Formula, Symmetry, Functional, Minimum matching area on 4H-SiC(0001) within 2% lattice mismatch [Å²], Lattice mismatch strain on 4H-SiC(0001) (best simple match) [%]
Sn₂Zn₂AsP₃, No. 5, DFT (r2SCAN), 115, 7.8
Y₂BaSi₂O₇F₂, No. 2, DFT (r2SCAN), 246, 19.1